{"compound": "TaNb15", "space_group": "Cmmm", "method": "r²SCAN", "mean Bader effective charge Q_B of Ta [e]": -0.20, "mean Bader effective charge Q_B of Nb [e]": 0.01}
{"compound": "CaRhZn", "space_group": "Imma", "method": "r²SCAN", "mean Bader effective charge Q_B of Ca [e]": 1.30, "mean Bader effective charge Q_B of Rh [e]": -1.12, "mean Bader effective charge Q_B of Zn [e]": -0.18}
{"compound": "hexagonal Ta₂Fe₃Sn", "space_group": "P6₃/mmc", "method": "r²SCAN", "mean Bader effective charge Q_B of Ta [e]": 0.74, "mean Bader effective charge Q_B of Fe [e]": -0.30, "mean Bader effective charge Q_B of Sn [e]": -0.58}
{"compound": "monoclinic ordered LaSb₀.₂₅As₀.₅P₀.₂₅", "space_group": "P2/m", "method": "r²SCAN+rVV10", "mean Bader effective charge Q_B of La [e]": 1.66, "mean Bader effective charge Q_B of Sb [e]": -1.55, "mean Bader effective charge Q_B of As [e]": -1.68, "mean Bader effective charge Q_B of P [e]": -1.74}
{"compound": "tetragonal Ba₂BiHfO₆", "space_group": "I4/m", "method": "r²SCAN", "mean Bader effective charge Q_B of Ba [e]": 1.59, "mean Bader effective charge Q_B of Bi [e]": 2.19, "mean Bader effective charge Q_B of Hf [e]": 2.65, "mean Bader effective charge Q_B of O [e]": -1.34}
{"compound": "rhombohedral La₃Rh₈Pt", "space_group": "R3̄m", "method": "r²SCAN", "mean Bader effective charge Q_B of La [e]": 1.50, "mean Bader effective charge Q_B of Rh [e]": -0.44, "mean Bader effective charge Q_B of Pt [e]": -0.97}
{"compound": "monoclinic La₆Rh₃Te", "space_group": "P2₁/m", "method": "r²SCAN", "mean Bader effective charge Q_B of La [e]": 1.21, "mean Bader effective charge Q_B of Rh [e]": -1.95, "mean Bader effective charge Q_B of Te [e]": -1.41}
{"compound": "monoclinic Hg₂AsF₆", "space_group": "C2/m", "method": "r²SCAN+rVV10", "mean Bader effective charge Q_B of Hg [e]": 0.48, "mean Bader effective charge Q_B of As [e]": 3.25, "mean Bader effective charge Q_B of F [e]": -0.70}
{"compound": "C17H16O3S", "space_group": "P-1", "method": "r²SCAN+rVV10", "mean Bader effective charge Q_B of C [e]": 0.02, "mean Bader effective charge Q_B of H [e]": 0.05, "mean Bader effective charge Q_B of O [e]": -1.31, "mean Bader effective charge Q_B of S [e]": 2.70}
{"compound": "cubic Fr₂TcBr₆", "space_group": "Fm3̄m", "method": "r²SCAN+rVV10", "mean Bader effective charge Q_B of Fr [e]": 0.86, "mean Bader effective charge Q_B of Tc [e]": 1.43, "mean Bader effective charge Q_B of Br [e]": -0.53}
{"compound": "C20H18Cl4N8Pd2", "space_group": "P-1", "method": "r²SCAN+rVV10", "mean Bader effective charge Q_B of Pd [e]": 0.78, "mean Bader effective charge Q_B of C [e]": 0.24, "mean Bader effective charge Q_B of N [e]": -0.81, "mean Bader effective charge Q_B of H [e]": 0.13, "mean Bader effective charge Q_B of Cl [e]": -0.56}
{"compound": "tetragonal VFeAu", "space_group": "I4mm", "method": "r²SCAN", "mean Bader effective charge Q_B of V [e]": 1.03, "mean Bader effective charge Q_B of Fe [e]": 0.06, "mean Bader effective charge Q_B of Au [e]": -1.09}
{"compound": "tetragonal Ni₁₅Cu₄Zn", "space_group": "P4/mmm", "method": "r²SCAN", "mean Bader effective charge Q_B of Ni [e]": -0.03, "mean Bader effective charge Q_B of Cu [e]": 0.05, "mean Bader effective charge Q_B of Zn [e]": 0.32}
{"compound": "tetragonal MgGa₂Ge", "space_group": "P4/mmm", "method": "r²SCAN", "mean Bader effective charge Q_B of Mg [e]": 1.60, "mean Bader effective charge Q_B of Ga [e]": -0.33, "mean Bader effective charge Q_B of Ge [e]": -0.94}
{"compound": "monoclinic K₃InF₆", "space_group": "P2₁/c", "method": "r²SCAN", "mean Bader effective charge Q_B of K [e]": 0.90, "mean Bader effective charge Q_B of In [e]": 2.17, "mean Bader effective charge Q_B of F [e]": -0.81}
{"compound": "Co3Ni4Rh2", "space_group": "C2/m", "method": "r²SCAN", "mean Bader effective charge Q_B of Co [e]": 0.27, "mean Bader effective charge Q_B of Ni [e]": 0.01, "mean Bader effective charge Q_B of Rh [e]": -0.41}
{"compound": "Hf3Rh2Pd2", "space_group": "C2/m", "method": "r²SCAN", "mean Bader effective charge Q_B of Hf [e]": 1.63, "mean Bader effective charge Q_B of Rh [e]": -1.38, "mean Bader effective charge Q_B of Pd [e]": -1.08}
{"compound": "Ca6Pd5In", "space_group": "Immm", "method": "r²SCAN", "mean Bader effective charge Q_B of Ca [e]": 1.33, "mean Bader effective charge Q_B of Pd [e]": -1.42, "mean Bader effective charge Q_B of In [e]": -0.85}
{"compound": "orthorhombic BaNiSn₃", "space_group": "Pmn2₁", "method": "r²SCAN", "mean Bader effective charge Q_B of Ba [e]": 1.21, "mean Bader effective charge Q_B of Ni [e]": -0.61, "mean Bader effective charge Q_B of Sn [e]": -0.20}
{"compound": "hexagonal PrMgGa", "space_group": "P6̄2m", "method": "r²SCAN", "mean Bader effective charge Q_B of Pr [e]": 1.25, "mean Bader effective charge Q_B of Mg [e]": 1.29, "mean Bader effective charge Q_B of Ga [e]": -2.54}
{"compound": "cubic Ca₂ZnAl", "space_group": "Fm3̄m", "method": "r²SCAN", "mean Bader effective charge Q_B of Ca [e]": 1.29, "mean Bader effective charge Q_B of Zn [e]": -1.05, "mean Bader effective charge Q_B of Al [e]": -1.52}
{"compound": "tetragonal Ta₂FeB₂", "space_group": "P4/mbm", "method": "r²SCAN", "mean Bader effective charge Q_B of Ta [e]": 1.35, "mean Bader effective charge Q_B of Fe [e]": -0.12, "mean Bader effective charge Q_B of B [e]": -1.29}
{"compound": "FeB-type YNi", "method": "r²SCAN", "mean Bader effective charge Q_B of Y [e]": 1.49, "mean Bader effective charge Q_B of Ni [e]": -1.49}
{"compound": "monoclinic Sc₆PtAs₂S₃", "space_group": "C2/m", "method": "r²SCAN", "mean Bader effective charge Q_B of Sc [e]": 1.67, "mean Bader effective charge Q_B of Pt [e]": -1.94, "mean Bader effective charge Q_B of As [e]": -1.75, "mean Bader effective charge Q_B of S [e]": -1.53}